## tetragonal CoNiAl2 (space group P4/mmm, No. 123), with the lattice vectors of CoNiZn2
PET-OMat-S (machine-learned potential) results
remark: without LO-TO splitting
highest zone-center phonon: 322 cm-1

## Cs2Na2Mg4SbAs3 (space group I4mm), -3.6% biaxial strain in the (001) plane
r2SCAN results
remark: without LO-TO splitting
highest zone-center phonon: 364 cm-1

## monoclinic Pb5SnS2Te4 (space group Pm, No. 6)
PBEsol results
remark: without LO-TO splitting
highest zone-center phonon: 176 cm-1

## chalcopyrite MgSiAs2 (space group I-42d)
PBEsol results
remark: without LO-TO splitting
highest zone-center phonon: 389 cm-1

## Sc3As2S (space group Immm), at 10 GPa
r2SCAN results
remark: without LO-TO splitting
highest zone-center phonon: 333 cm-1

## tetragonal Ti4CoSi (space group I422, No. 97)
PBEsol results
remark: without LO-TO splitting
highest zone-center phonon: 414 cm-1

## tetragonal KAlTe2 (space group I-42d, No. 122)
PBEsol results
remark: without LO-TO splitting
highest zone-center phonon: 332 cm-1

## L12 trinickel silicide, +2% axial strain along [110] at fixed cross-section
HSE03 results
remark: without LO-TO splitting
highest zone-center phonon: 322 cm-1